CsK2AgCl4 (space group Cmcm, No. 63) / r2SCAN+rVV10 / mean electron effective mass 0.53 m_e
Ba2CuAmO6 (space group I4/mmm, No. 139) / DFT-r2SCAN / mean electron effective mass 7.80 m_e
TbMgInCl6 (space group P-31c, No. 163) / r2SCAN+rVV10 / mean electron effective mass 2.40 m_e
CePN3 (space group Cmcm, No. 63) / DFT-r2SCAN / mean electron effective mass 18.00 m_e
K2PdTeS (space group Imm2, No. 44) / r2SCAN+rVV10 / mean electron effective mass 0.56 m_e
Sr6HfO8 (space group Fm-3m, No. 225) / DFT-r2SCAN / mean electron effective mass 0.52 m_e
LiMnIrO6 (space group C2, No. 5) / DFT-r2SCAN / mean electron effective mass 3.40 m_e
Ag3NiF6 (space group P2_1/c, No. 14) / r2SCAN+U / mean electron effective mass 2.50 m_e
CeNCl (space group P4/nmm, No. 129) / DFT-r2SCAN / mean electron effective mass 20.00 m_e
CdZnS2 (space group R3m, No. 160) / DFT-r2SCAN / mean electron effective mass 0.18 m_e
Sr3Sm2PuN6 (space group C2/m, No. 12) / DFT-r2SCAN / mean electron effective mass 5.50 m_e
MnInVF6 (space group C2, No. 5) / r2SCAN+U / mean electron effective mass 34.00 m_e
NiPaIrO6 (space group P4_2nm, No. 102) / r2SCAN+U / mean electron effective mass 6.20 m_e
TlRhVCl6 (space group P312, No. 149) / r2SCAN+U+rVV10 / mean electron effective mass 2.40 m_e
Ba3Sn4P6 (space group P21/m) / r2SCAN+rVV10 / mean electron effective mass 0.42 m_e
magnesium metaborate (space group C2/c, No. 15) / DFT-r2SCAN / mean electron effective mass 0.57 m_e
PuTa3O10 (space group Fddd, No. 70) / DFT-r2SCAN / mean electron effective mass 10.00 m_e
KLiCu2Cl4 (space group I222, No. 23) / r2SCAN+rVV10 / mean electron effective mass 0.65 m_e
KC4O2F2 (space group P2/c) / DFT-r2SCAN / mean electron effective mass 1.60 m_e
BiNiO(AsO4) (space group P-1, No. 2) / r2SCAN+U / mean electron effective mass 1.40 m_e
C8H15NO6 (space group P1) / r2SCAN+rVV10 / mean electron effective mass 12.00 m_e
Cd2FeGeO4 (space group P1, No. 1) / r2SCAN+U / mean electron effective mass 0.83 m_e
Li2SiSeS2 (space group Cmc21) / DFT-r2SCAN / mean electron effective mass 0.68 m_e
C10H9N3O2S2 (space group P-1, No. 2) / r2SCAN+rVV10 / mean electron effective mass 4.10 m_e